Computed values

| formula | symmetry | system | theory | remark | result |
|---|---|---|---|---|---|
| Ca3AlO | Pm-3m | - | r²SCAN-L | - | cell volume per atom 22 A^3/atom |
| VFeIrRh | I-4m2 | - | TM | doubtful | average DOS within approximately ±0.4 eV of the Fermi level 0.820 states/eV per atom; largest atomic spin magnetic moment 2.475 μ_B |
| (100)-oriented YSc2ZrSb2 surface | I4mm | 6.2 Å thick film | r²SCAN+SOC | doubtful: it includes the strain energy of another functional's geometry | γ_surf 1.2 J m-2 |
| Pb2SnS2Se | Pm | P_S defect (site 4 of 4), 1/8 substitution | HSE | - | substitution energy E_sub 1.6 eV |
| TiTaMnIr | - | (110)-oriented film, ≈9 Å thick, Ir → Pd substitution at the outermost Ir sites | GGA-PBEsol | - | average distance from each atom to its closest neighbor 2.548 Å; height difference Δz between the highest and lowest atoms 6.665 Å; nearest-neighbour distance from a substitution site to the rest of the slab 2.605 Å |
| cerium dioxide | - | (111)-oriented film, ≈9 Å thick, O → S substitution at the outermost O sites | HISS | - | theoretical bandgap energy 2.5 eV |
| AsSe2 | C2 | sheet, 2 layers | HSE06+D3 | - | theoretical bandgap energy 2.3 eV |
| Pt3Ni3Ge2Si4 | Pmm2 | As substituting for Si (site 3 of 4), 1 in 16 | r²SCAN | - | average DOS within approximately ±0.4 eV of the Fermi level 0.291 states/eV per atom |
| ScIrCoB2 | I-4m2 | neutral Sc vacancy, 25-atom cell, from the pure elements | MACE-MPA-0 (machine-learned potential) | - | formation enthalpy 3.7 eV |
| RuIr2Cu2Al4 | I-4m2 | (100) surface, 6.1 Å film | SevenNet-0 (machine-learned potential) | - | γ_surf 0.5 J m-2 |
| Ti4Ru5Al | P4/mmm | - | HSE | - | average DOS within approximately ±0.2 eV of the Fermi level 0.180 states/eV per atom |
| Zr2NiSi2 | C2/m | Ge_Si defect (4-fold site), 1/12 substitution | GGA-PBEsol | - | substitution energy E_sub 0.4 eV |
| (110)-oriented Cr3CN surface | Cmcm | 7.9 Å thick film | GGA-PBEsol | - | γ_surf 3.0 J m-2 |
| LaYCu4O8 | I-4 | - | BLYP | doubtful: it includes the strain energy of another functional's geometry | excess enthalpy over a mechanical mixture of I41/a LaCu2O4 and I41/a YCu2O4 2.421 meV per atom |
| (010)-oriented ferrous pyrophosphate surface | C2/m | 4.0 Å thick film | HLE16 | - | net spin moment 0.7 μ_B/atom |
| Y4N3 | Pm-3m | C_N defect, 1/24 substitution | GGA-PBEsol | doubtful | substitution energy E_sub 2.9 eV |